La2Bi [I4/mmm] by hybrid DFT (HSE06) → minimum optical phonon frequency ω_min at the Γ point (imaginary modes negative) 50.52 cm^-1
Bi3SbS4Br4 [P1] by SevenNet-0+D3(BJ) (machine-learned potential) → minimum optical phonon frequency ω_min at the Γ point (imaginary modes negative) 30.53 cm^-1